Calculated properties

InGaZnO4 (amorphous, low density, 4.75 g/cm³), O atom (bonded to 1 In and 3 Zn; 3.55 Å from the defect) at interstitial H (charge -1; as H on metal; nearest metals Ga at 1.7 Å, Zn at 1.7 Å, Zn at 3.4 Å, In at 3.6 Å and Zn at 3.6 Å) by r2SCAN meta-GGA (remark: such values missed their lab check; a learned potential made the glass; usually not the lowest form at this charge; the sign means little, as η is near 1) => NQCC C_Q for ¹⁷O 2.98 MHz, electric field gradient asymmetry parameter 0.96